First-principles data

DFT (r2SCAN) predicts that a Zn atom (bonded to 3 O and 1 H; to 4 O without the defect; 1.65 Å from the defect) at an O vacancy holding one H (charge -1; as H on metal; the missing O was bonded to 2 In and 2 Zn; nearest metals Zn at 1.8 Å, Zn at 2.0 Å, In at 2.1 Å, In at 2.6 Å and Zn at 3.8 Å) in amorphous InGaZnO4 (remark: not checked against measurements; a learned potential made the glass; it may ionize in a larger cell; metals trap two of the electrons, and in HSE06 such forms are almost never as stable as charge +1; without the cell's charged background, about 0.2 eV higher per unit of positive charge; with the core hole its sign may differ) has an initial-state contribution to the Zn 1s binding energy shift from the average over Zn atoms in the defect-free film of 0.42 eV and a ΔEB(Zn 1s, initial state) with respect to the same site in the defect-free cell of 0.70 eV.
DFT (r2SCAN) predicts that a Zn atom (bonded to 4 O; 3.47 Å from the defect) at an O vacancy holding one H (charge -1; as H on metal; the missing O was bonded to 1 Ga and 3 Zn; nearest metals Zn at 1.5 Å, Ga at 1.7 Å, Zn at 2.0 Å, Zn at 2.3 Å and Ga at 3.4 Å) in amorphous indium gallium zinc oxide with an atomic ratio of In:Ga:Zn = 1:3:6 (remark: not checked against measurements; a learned potential made the glass; metals trap two of the electrons, and in HSE06 such forms are almost never as stable as charge +1; without the cell's charged background, about 0.2 eV higher per unit of positive charge; with the core hole its sign may differ) has an initial-state contribution to the Zn 1s binding energy shift from the average over Zn atoms in the defect-free film of -0.13 eV and a ΔEB(Zn 1s, initial state) with respect to the same site in the defect-free cell of -0.07 eV.
DFT (r2SCAN) predicts that a Zn atom (with a share of the trapped electrons; neighbours O at 2.02, 2.06 and 2.09 Å; nearest metal Ga at 2.52 Å; 1.53 Å from the defect) at an O vacancy (charge 0; the missing O was bonded to 2 Ga and 1 Zn; nearest metals Zn at 1.5 Å, Ga at 1.6 Å, Ga at 2.5 Å, Zn at 3.0 Å and Ga at 3.3 Å) in a-Ga-Zn-O (cation ratio Ga:Zn = 1:1) (remark: not checked against measurements; a learned potential made the glass; with the core hole its sign may differ) has an initial-state contribution to the Zn 1s binding energy shift from the average over Zn atoms in the defect-free film of 0.79 eV and a ΔEB(Zn 1s, initial state) with respect to the same site in the defect-free cell of 0.42 eV.
DFT (r2SCAN) gives a Zn atom (bonded to 4 O; to 5 O without the defect; 2.47 Å from the defect) at an O vacancy holding one H (charge -1; as H on metal; the missing O was bonded to 2 In and 2 Zn; nearest metals Zn at 1.7 Å, Zn at 1.9 Å, In at 2.4 Å, Zn at 2.5 Å and Ga at 3.2 Å) in amorphous In-Ga-Zn oxide (In:Ga:Zn = 3:1:1) (remark: not checked against measurements; a learned potential made the glass; it may ionize in a larger cell; metals trap two of the electrons, and in HSE06 such forms are almost never as stable as charge +1; includes a lasting rearrangement of the glass; without the cell's charged background, about 0.2 eV higher per unit of positive charge; with the core hole its sign may differ) an initial-state contribution to the Zn 1s binding energy shift from the average over Zn atoms in the defect-free film of 0.21 eV and a ΔEB(Zn 1s, initial state) with respect to the same site in the defect-free cell of 0.31 eV.
DFT (r2SCAN) gives a Zn atom (bonded to 4 O; 2.33 Å from the defect) at interstitial H (charge -1; as a hydroxyl; nearest metals Zn at 2.3 Å, In at 2.4 Å, Zn at 2.5 Å, Zn at 2.6 Å and In at 3.1 Å) in a-In-Zn-O (cation ratio In:Zn = 1:2) (remark: not checked against measurements; a learned potential made the glass; it may ionize in a larger cell; metals trap two of the electrons, and in HSE06 such forms are almost never as stable as charge +1; includes a lasting rearrangement of the glass; without the cell's charged background, about 0.2 eV higher per unit of positive charge; with the core hole its sign may differ) an initial-state contribution to the Zn 1s binding energy shift from the average over Zn atoms in the defect-free film of -0.04 eV and a ΔEB(Zn 1s, initial state) with respect to the same site in the defect-free cell of 0.14 eV.
DFT (r2SCAN) predicts that a Zn atom (bonded to 4 O; 2.76 Å from the defect) at interstitial H (charge +1; as a hydroxyl; nearest metals Ga at 2.5 Å, Ga at 2.5 Å, Zn at 2.6 Å, In at 2.7 Å and In at 2.7 Å) in amorphous indium gallium zinc oxide with an atomic ratio of In:Ga:Zn = 2:1:2 (remark: not checked against measurements; a learned potential made the glass; includes a lasting rearrangement of the glass; without the cell's charged background, about 0.2 eV higher per unit of positive charge; with the core hole its sign may differ) has an initial-state contribution to the Zn 1s binding energy shift from the average over Zn atoms in the defect-free film of -0.13 eV and a ΔEB(Zn 1s, initial state) with respect to the same site in the defect-free cell of -0.33 eV.
DFT (r2SCAN) predicts that a Zn atom (bonded to 5 O; to 4 O without the defect; 3.72 Å from the defect) at an O vacancy holding one H (charge -1; as H on metal; the missing O was bonded to 2 In and 2 Zn; nearest metals Zn at 1.8 Å, In at 2.3 Å, In at 2.4 Å, Zn at 2.7 Å and Zn at 3.6 Å) in a-In-Zn-O (cation ratio In:Zn = 1:5) (remark: not checked against measurements; a learned potential made the glass; it may ionize in a larger cell; metals trap two of the electrons, and in HSE06 such forms are almost never as stable as charge +1; without the cell's charged background, about 0.2 eV higher per unit of positive charge; with the core hole its sign may differ) has an initial-state contribution to the Zn 1s binding energy shift from the average over Zn atoms in the defect-free film of -0.01 eV and a ΔEB(Zn 1s, initial state) with respect to the same site in the defect-free cell of 0.14 eV.
DFT (r2SCAN) predicts that a Zn atom (bonded to 5 O; to 4 O without the defect; 3.56 Å from the defect) at an O vacancy holding one H (charge +1; as H on metal; the missing O was bonded to 3 Ga; nearest metals Ga at 1.6 Å, Ga at 1.9 Å, Ga at 2.3 Å, Ga at 3.2 Å and Ga at 3.6 Å) in a-Ga-Zn-O (cation ratio Ga:Zn = 5:1) (remark: not checked against measurements; a learned potential made the glass; includes a lasting rearrangement of the glass; without the cell's charged background, about 0.2 eV higher per unit of positive charge; with the core hole its sign may differ) has an initial-state contribution to the Zn 1s binding energy shift from the average over Zn atoms in the defect-free film of -0.22 eV and a ΔEB(Zn 1s, initial state) with respect to the same site in the defect-free cell of -0.04 eV.